crystal & system & theory & remark & result \\
\hline
a-InGaZnO (In:Ga:Zn = 5:1:3) & In atom (with a share of the trapped electrons; neighbours O at 2.18, 2.19, 2.28, 2.31 and 2.52 Å; nearest metal In at 2.91 Å; 1.89 Å from the defect) at an O vacancy with one H 2.5 Å away (charge -1; as H on metal; the missing O was bonded to 2 In, 1 Ga and 1 Zn; the metals nearest to the vacant site are In at 1.8 Å, In at 1.9 Å, In at 2.7 Å, In at 3.3 Å and Ga at 3.6 Å) & HSE06 on r²SCAN geometries & such values missed their lab check, which had only other elements; a learned potential made the glass; it may ionize in a larger cell; metals trap two of the electrons, and in HSE06 such forms are almost never as stable as charge +1; the sign means little, as η is near 1 & ¹¹⁵In NMR quadrupolar coupling parameter C_Q -251 MHz; asymmetry η_Q of the quadrupole coupling tensor 0.91 \\
a-InGaZnO (In:Ga:Zn = 1:1:2) & In atom (bonded to 5 O; to 6 O without the defect; 2.47 Å from the defect) at an O vacancy holding one H (charge +1; as H on metal; the missing O was bonded to 1 In, 1 Ga and 2 Zn; nearest metals Ga at 1.8 Å, Zn at 2.2 Å, In at 2.5 Å, Zn at 2.9 Å and Ga at 3.2 Å) & LAK on r²SCAN geometries & such values missed their lab check, which had only other elements; a learned potential made the glass & ¹¹⁵In NMR quadrupolar coupling parameter C_Q 422 MHz \\
amorphous oxide of In and Zn in the atomic ratio 5:1 & In atom (bonded to 5 O; 2.87 Å from the defect) at interstitial H (charge -1; as a hydroxyl; nearest metals In at 2.4 Å, Zn at 2.5 Å, In at 2.7 Å, In at 2.9 Å and In at 2.9 Å) & LAK on r²SCAN geometries & such values missed their lab check, which had only other elements; a learned potential made the glass; it may ionize in a larger cell; metals trap two of the electrons, and in HSE06 such forms are almost never as stable as charge +1 & ¹¹⁵In NMR quadrupolar coupling parameter C_Q 122 MHz \\
amorphous oxide of In and Zn in the atomic ratio 1:3 & In atom (bonded to 5 O; to 6 O without the defect; 2.38 Å from the defect) at an O vacancy (charge +2; the missing O was bonded to 1 In and 4 Zn; nearest metals Zn at 2.0 Å, Zn at 2.1 Å, Zn at 2.3 Å, In at 2.4 Å and Zn at 3.0 Å) & HSE06 on r²SCAN geometries & such values missed their lab check, which had only other elements; a learned potential made the glass; includes a lasting rearrangement of the glass; the sign means little, as η is near 1 & ¹¹⁵In NMR quadrupolar coupling parameter C_Q 119 MHz \\
a-InGaZnO (In:Ga:Zn = 3:1:1) & In atom (bonded to 5 O; 3.67 Å from the defect) at an O vacancy with one H 2.2 Å away (charge -1; as H on metal; the missing O was bonded to 2 In and 1 Zn; the metals nearest to the vacant site are In at 1.6 Å, Zn at 1.7 Å, In at 2.4 Å, Ga at 3.3 Å and In at 3.5 Å) & LAK on r²SCAN geometries & such values missed their lab check, which had only other elements; a learned potential made the glass; it may ionize in a larger cell; metals trap two of the electrons, and in HSE06 such forms are almost never as stable as charge +1 & ¹¹⁵In NMR quadrupolar coupling parameter C_Q 304 MHz \\
a-InGaZnO (In:Ga:Zn = 2:1:2) & In atom (bonded to 6 O at 2.07 to 2.30 Å), quenched, defect-free, sample ID 7 & HSE06 on r²SCAN geometries & such values missed their lab check, which had only other elements; a learned potential made the glass & ¹¹⁵In NMR quadrupolar coupling parameter C_Q -142 MHz \\
a-InGaZnO (In:Ga:Zn = 10:1:1) & In atom (with a share of the trapped electrons; neighbours O at 2.17, 2.30, 2.33 and 2.58 Å; nearest metal In at 3.02 Å; 1.56 Å from the defect) at an O vacancy holding one H (charge -1; as H on metal; the missing O was bonded to 2 In and 1 Ga; nearest metals In at 1.6 Å, In at 2.1 Å, Ga at 2.4 Å, Zn at 3.6 Å and In at 3.9 Å) & HSE06 on r²SCAN geometries & such values missed their lab check, which had only other elements; a learned potential made the glass; it may ionize in a larger cell; metals trap two of the electrons, and in HSE06 such forms are almost never as stable as charge +1; the sign means little, as η is near 1 & ¹¹⁵In NMR quadrupolar coupling parameter C_Q -230 MHz; asymmetry η_Q of the quadrupole coupling tensor 0.98 \\
amorphous oxide of In and Ga in the atomic ratio 1:1 & In atom (bonded to 6 O at 2.09 to 2.28 Å), quenched, defect-free, sample ID 5 & HSE06 on r²SCAN geometries & such values missed their lab check, which had only other elements; a learned potential made the glass & ¹¹⁵In NMR quadrupolar coupling parameter C_Q -127 MHz \\
amorphous In-Zn oxide (In:Zn = 2:1) & In atom (neighbours O at 2.01, 2.01, 2.05 and 2.08 Å; nearest metal In at 3.06 Å; 2.52 Å from the defect) at an O vacancy (charge +2; the missing O was bonded to 4 In; nearest metals In at 2.4 Å, In at 2.5 Å, In at 2.5 Å, In at 2.7 Å and Zn at 3.5 Å) & r²SCAN & such values missed their lab check, which had only other elements; a learned potential made the glass & ¹¹⁵In NMR quadrupolar coupling parameter C_Q 257 MHz; asymmetry η_Q of the quadrupole coupling tensor 0.20 \\
a-InGaZnO (In:Ga:Zn = 3:2:1) & In atom (bonded to 6 O at 2.08 to 2.35 Å), quenched, defect-free, sample ID 3 & HSE06 on r²SCAN geometries & such values missed their lab check, which had only other elements; a learned potential made the glass & ¹¹⁵In NMR quadrupolar coupling parameter C_Q -252 MHz \\
amorphous oxide of In and Zn in the atomic ratio 1:5 & In atom (bonded to 6 O; 3.93 Å from the defect) at interstitial H (charge -1; as a hydroxyl; nearest metals Zn at 2.5 Å, Zn at 2.5 Å, Zn at 2.5 Å, Zn at 2.6 Å and Zn at 3.1 Å) & HSE06 on r²SCAN geometries & such values missed their lab check, which had only other elements; a learned potential made the glass; it may ionize in a larger cell; metals trap two of the electrons, and in HSE06 such forms are almost never as stable as charge +1 & ¹¹⁵In NMR quadrupolar coupling parameter C_Q 169 MHz \\
amorphous In2O3 & In atom (bonded to 6 O; 3.95 Å from the defect) at an O vacancy (charge 0; the missing O was bonded to 4 In; nearest metals In at 1.9 Å, In at 2.0 Å, In at 2.4 Å, In at 2.5 Å and In at 3.6 Å) & HSE06 on r²SCAN geometries & such values missed their lab check, which had only other elements; a learned potential made the glass; it may ionize in a larger cell & ¹¹⁵In NMR quadrupolar coupling parameter C_Q -104 MHz \\